Calculated properties

rVV10 predicts that CdI2-type FeBr2 (space group P-3m1) (spins up-up-down) has a calculated electronic band gap of 0.00 eV.
SCAN predicts that Pd2Zn3 (space group P-3m1) (+3% biaxial strain in the (0001) plane) has an electronic DOS in a window of about ±0.2 eV centered on the Fermi energy of 0.347 states/eV per atom.
r2SCAN predicts that Hg3STe2 (space group P1) has a volume per atom of 30.9 A^3/atom.
HSE06 gives intermetallic BaRhIrSn2 (space group P4/nmm) a calculated electronic band gap of 0.00 eV.
r2SCAN gives LaCuO3 (lanthanum copper oxide) (space group R-3c) (-1% (0001) biaxial strain) a length of lattice vector a of 5.438 angstrom, a lattice parameter c of 13.29 angstrom, a density ρ of 7.333 g cm⁻³, an average distance from each atom to its closest neighbor of 2.044 angstrom, a shortest La–neighbor distance in the first coordination shell of 2.472 angstrom and a largest La–ligand distance in the first coordination shell of 2.725 angstrom. Measurements on unstrained LaCuO3 (trigonal, R-3c) find a = 5.499, c = 13.217 Å.
r2SCAN gives InGa2TiP4 (indium gallium titanium phosphide) (space group P-42m) a density ρ of 3.989 g cm⁻³, an average distance from each atom to its closest neighbor of 2.407 angstrom, a length of lattice vector a of 5.521 angstrom, a lattice parameter c of 5.818 angstrom and a mean Ti-site bond distance (CN = 4) of 2.440 angstrom.
HSE06 predicts that AuIn2SnBi (space group P3m1) (+3% biaxial strain in the (0001) plane, other dimensions held) has a calculated electronic band gap of 0.00 eV.
PBEsol+SOC gives ZnCdAl4O8 (zinc cadmium aluminum oxide) (space group F-43m) (at 8 gigapascals) a calculated electronic band gap of 3.44 eV.